{"formula": "Ru2VZr", "sg": "No. 123", "xc": "LDA (VWN)", "remark": "doubtful: it includes the strain energy of another functional's geometry", "energy relative to the composition-weighted average of VRu and ZrRu in their Pm-3m forms [meV per atom]": 123.3}
{"formula": "Cd4K2Cs2AsP3", "sg": "No. 8", "xc": "PET-MAD-S 1.6 (machine-learned potential)", "volume [Å³/atom]": 30.7}
{"formula": "NiFeO3", "sg": "No. 148", "xc": "PBEsol+SOC", "density of states N(E) averaged over approximately EF ± 0.2 eV [states/eV per atom]": 0.816, "max. atomic spin moment ms [μB]": 2.461, "largest absolute orbital contribution to an atom's magnetic moment [μB]": 0.089}
{"formula": "AlSnO3", "sg": "P-31m", "xc": "PBEsol", "CBM effective mass [mₑ]": 0.31}
{"formula": "Zn5Ag3", "sg": "No. 65", "xc": "MACE-MPA-0 (machine-learned potential)", "remark": "doubtful: it relaxed to a cell whose proportions differ from the given one's by over 8%", "min. optical phonon freq. at Γ (imag. as negative) [cm⁻¹]": 47.53}
{"formula": "Zr2Fe", "sg": "Cmcm", "xc": "LDA", "net magnetic moment μ [μ_B/atom]": 0.00}
{"formula": "CuAu5", "sg": "No. 123", "xc": "PBEsol", "volume [Å³/atom]": 16.1}
{"formula": "WLuN3", "sg": "No. 11", "xc": "PBEsol", "crystallographic density Dx [g/cm3]": 9.125, "mean NN distance [Å]": 1.950, "unit-cell edge length a [Å]": 5.613, "cell length b [Å]": 3.461, "unit cell dimension c [Å]": 7.740, "lattice angle β of the conventional cell [degrees]": 104.0}
{"formula": "CoIrMnGe", "sg": "No. 216", "case": "external pressure of 6 GPa", "xc": "PBEsol+SOC", "density of states N(E) averaged over approximately EF ± 0.2 eV [states/eV per atom]": 0.291, "max. atomic spin moment ms [μB]": 3.256, "largest absolute orbital contribution to an atom's magnetic moment [μB]": 0.057}
{"formula": "hexagonal lithium iodate", "case": "external pressure of 5 GPa", "xc": "r2SCAN", "orientation-averaged phonon thermal conductivity at 300 K [W/(m K)]": 4.401, "lattice contribution to the thermal conductivity normal to the c axis at 300 K [W/(m K)]": 4.154, "κL along the c axis at 300 K [W/(m K)]": 4.894, "average κL at 300 K (isotopically pure) [W/(m K)]": 4.409, "experiment": "LiIO3 (P63) at ambient pressure: thermal conductivity 1.27 W/(m K) (in the basal plane, 300 K); LiIO3 (α, P63) at ambient pressure: thermal conductivity 0.65 W/(m K) (single crystal, along c)"}
{"formula": "BiCdS2Br", "sg": "No. 12", "xc": "rMS-RPBEl", "ΔEf [eV/atom]": -0.46}
{"formula": "Ga2In3AsSb4", "sg": "No. 160", "case": "-2.25% [0001] uniaxial strain", "xc": "HISS+SOC", "volume [Å³/atom]": 30.2}